Computed values

Within OFR2, TlIn$_3$Ga$_4$C$_6$ (thallium indium gallium carbide) (Pm, No. 6) is found to have a density of states within about 0.4 eV of the Fermi energy of 0.084 states/eV per atom.

Within HSE06, chlorine replacing tellurium (Cl$_\text{Te}$) (next to 1 Cd, 1 Pb and 4 Sn) in Pb$_2$CdSnTe$_4$ (lead cadmium tin telluride) (P4mm, No. 99) (site fraction 1/16) is found to have a density of states within about 0.4 eV of the Fermi energy of 0.116 states/eV per atom.

Rhodium replacing zirconium (Rh$_\text{Zr}$) in Zr$_2$Si (dizirconium silicide) (I4/mcm, No. 140) (site fraction 1/16) was studied in r²SCAN, where its density of states within about 0.4 eV of the Fermi energy equals 0.575 states/eV per atom.

Within BEEF-vdW, Hf$_3$TiC$_4$ (hafnium titanium carbide) (C2/m, No. 12) is found to have a density of states within about 0.4 eV of the Fermi energy of 0.154 states/eV per atom.

A neutral Sc vacancy in Sc2Se (P-3m1) (27-atom cell) was studied in v2-sregTM, where its density of states within about 0.4 eV of the Fermi energy equals 1.066 states/eV per atom.

Within HSEsol, Zr$_2$PbO$_2$ (zirconium lead oxide) (I4/mmm, No. 139) is found to have a density of states within about 0.4 eV of the Fermi energy of 0.364 states/eV per atom.

Within r²SCAN+SOC, Mg substituting for Ir in A15 Ti3Ir (Pm-3n) (1 in 8) is found to have a density of states within about 0.4 eV of the Fermi energy of 1.256 states/eV per atom.

Within r²SCAN, the Rh-Cu-Al compound RhCu$_2$Al$_4$ (Cmmm, No. 65) is found to have a density of states within about 0.4 eV of the Fermi energy of 0.221 states/eV per atom.

Within optPBE-vdW, the Au-Cu compound Au$_2$Cu (Pnma, No. 62) is found to have a density of states within about 0.4 eV of the Fermi energy of 0.304 states/eV per atom.

Within HSE06, Al$_2$NP (P-4m2, No. 115) (remark: doubtful: the average over energy may be far from the value at the Fermi level itself, and can even change the other way) is found to have a density of states within about 0.4 eV of the Fermi energy of 0.079 states/eV per atom.

Antimony replacing nitrogen (Sb$_\text{N}$) in Ga$_4$NPAs$_2$ (Pmm2, No. 25) (site fraction 1/4) was studied in GGA-PBEsol (remark: doubtful: the average over energy may be far from the value at the Fermi level itself, and can even change the other way), where its density of states within about 0.4 eV of the Fermi energy equals 0.058 states/eV per atom.

NbS (niobium(II) sulfide) (P3m1, No. 156) was studied in HSE12, where its density of states within about 0.4 eV of the Fermi energy equals 0.451 states/eV per atom.

Within r²SCAN, silicon replacing indium (Si$_\text{In}$) in CaInB$_2$O$_6$ (R-3, No. 148) (site fraction 1/4) is found to have a density of states within about 0.4 eV of the Fermi energy of 0.453 states/eV per atom.

Bi substituting for Ge in Nb4AlGeC2 (P-6m2) (11.1% Bi) was studied in GGA-PBEsol, where its density of states within about 0.4 eV of the Fermi energy equals 0.424 states/eV per atom.

A neutral vacancy on the nickel sublattice (V$_\text{Ni}$) in Ni-Au-Cu compound NiAu$_4$Cu$_3$ (Pmmm, No. 47) (32 atoms/cell) was studied in r²SCAN, where its density of states within about 0.4 eV of the Fermi energy equals 0.400 states/eV per atom.

Copper replacing cobalt (Cu$_\text{Co}$) in Fe-Co-Pt-Ni compound FeCoPtNi (Pmmm, No. 47) (25% Cu-doped) was studied in GGA-PBEsol, where its density of states within about 0.4 eV of the Fermi energy equals 0.808 states/eV per atom, its spin polarization near E$_F$ equals -42.97 %, its total spin magnetic moment of the cell equals 20.8 μB and its max. atomic spin moment m$_s$ equals 2.888 μB.

Within rVV10, CaC$_6$ (calcium carbide) (P6$_3$/mmc, No. 194) is found to have a density of states within about 0.4 eV of the Fermi energy of 0.217 states/eV per atom.

Arsenic replacing germanium (As$_\text{Ge}$) in La$_2$Cu$_2$GeSn (P-6m2, No. 187) (site fraction 1/4) was studied in vdW-DF-cx, where its density of states within about 0.4 eV of the Fermi energy equals 0.611 states/eV per atom.

Within r²SCAN, Ti5Te4 (I4/m) is found to have a density of states within about 0.4 eV of the Fermi energy of 0.849 states/eV per atom.

The neutral aluminum self-interstitial (Al$_\text{i}$) in V-Al compound VAl$_{12}$ (Im-3, No. 204) (52 atoms/cell) was studied in r²SCAN, where its density of states within about 0.4 eV of the Fermi energy equals 0.440 states/eV per atom.

Within HSE06, lead replacing indium (Pb$_\text{In}$) (next to 4 Ga and 8 In) in In-Ga-Bi compound In$_6$GaBi (P4/mmm, No. 123) (site fraction 1/24) is found to have a density of states within about 0.4 eV of the Fermi energy of 0.427 states/eV per atom.

Within r²SCAN, the Ru-Sn compound RuSn$_2$ (I4/mcm, No. 140) is found to have a density of states within about 0.4 eV of the Fermi energy of 0.616 states/eV per atom.

the Mg-Pd-Bi compound Mg$_2$PdBi (P4/mmm, No. 123) was studied in r²SCAN, where its density of states within about 0.4 eV of the Fermi energy equals 0.345 states/eV per atom.

Within r²SCAN+rVV10, Fe substituting for Co in CoGa2 (Fddd) (1 in 12) is found to have a density of states within about 0.4 eV of the Fermi energy of 0.497 states/eV per atom, a spin polarization near E$_F$ of -13.08 %, a total spin magnetic moment of the cell of 4.365 μB and a max. atomic spin moment m$_s$ of 2.260 μB.